V_O in rutile GeO2 (electrically neutral) was studied in r2SCAN meta-GGA (remark: a lower structure may have been missed; this charge state may not be the stable one), where its radial distance r from the vacancy site to each of the 2 nearest Ge atoms equals 1.78 Å and its radial distance r from the vacancy centre (3rd nearest Ge atom) equals 2.04 Å.